Computed values

Q: What does r2SCAN meta-GGA give for monoclinic ZnCd2HgSb4 (Pc)?
A: The ΔE_f is -0.05 eV atom⁻¹.

Task: estimate the r2SCAN meta-GGA result for MnCo2Al3 (P-3m1).
Answer: ΔE_f -0.40 eV atom⁻¹

Q: What does r2SCAN meta-GGA give for triclinic Mo2TaLa2TlO12 (P-1)?
A: The ΔE_f is -2.80 eV atom⁻¹.

Q: What does r2SCANh give for hexagonal Mo4Tl2O13 (P6_3)?
A: The ΔE_f is -1.89 eV atom⁻¹.